{"compound": "K2Pt3Se4", "space_group": "Fmmm", "method": "SevenNet-l3i5 (machine-learned potential)", "volume [Å³ per atom]": 28.3}
{"compound": "Hf3N", "space_group": "P6322", "method": "DFT (PBEsol)", "volume [Å³ per atom]": 17.0}
{"compound": "HgHf₅", "space_group": "P4/mmm, tetragonal", "method": "hybrid DFT (HSE06)", "volume [Å³ per atom]": 22.3}
{"compound": "ScLaCa₂", "space_group": "P4mm, tetragonal", "method": "WC", "volume [Å³ per atom]": 34.1}
{"compound": "ordered NaBr₀.₅I₀.₅", "space_group": "R3̄m, rhombohedral", "method": "DFT (PBEsol)", "volume [Å³ per atom]": 29.4}
{"compound": "Sc₃In₂P₃N₂", "space_group": "C2/m, monoclinic", "method": "PET-OMAD-S (machine-learned potential)", "volume [Å³ per atom]": 16.7}
{"compound": "Ba2LiCu", "space_group": "P4/mmm", "method": "PET-MAD-S 1.6 (machine-learned potential)", "volume [Å³ per atom]": 34.7}
{"compound": "Ti₆Zr₃CN₂", "space_group": "C2/m, monoclinic", "system": "+2.4% biaxial strain parallel to (001)", "method": "r2SCAN+SOC", "volume [Å³ per atom]": 15.9}
{"compound": "Zn₃AuAl₂", "space_group": "R3̄m, rhombohedral", "method": "DFT (r2SCAN)", "volume [Å³ per atom]": 16.0}
{"compound": "Zr₂Ta₂GeSi", "space_group": "P4mm, tetragonal", "method": "optB88-vdW", "volume [Å³ per atom]": 18.2}
{"compound": "Sr2Cu2ZnO2Se2", "space_group": "I4/mmm", "method": "MACE-MPA-0 (machine-learned potential)", "volume [Å³ per atom]": 17.3}
{"compound": "MgCdZnTe3", "space_group": "P1", "method": "MACE-MPA-0+D3(BJ) (machine-learned potential)", "volume [Å³ per atom]": 32.2}
{"compound": "PtNdMgGe₂", "space_group": "I4̄m2, tetragonal", "method": "DFT (r2SCAN)", "volume [Å³ per atom]": 19.5}
{"compound": "Sn₂ZrS₄Se₂", "space_group": "Cm, monoclinic", "method": "PET-OMat-S+D3(BJ) (machine-learned potential)", "volume [Å³ per atom]": 23.5}
{"compound": "In₂Zn₂O₅", "space_group": "R3m, rhombohedral", "method": "MACE-MPA-0 (machine-learned potential)", "volume [Å³ per atom]": 13.5}
{"compound": "Na₂RbGd₃S₆", "space_group": "C2/m, monoclinic", "method": "SevenNet-l3i5 (machine-learned potential)", "volume [Å³ per atom]": 25.6}